Computed values

LaIr4B4 in P42/n, (001) surface, 4.0 Å film
functional: MS0
work function: 4.6 eV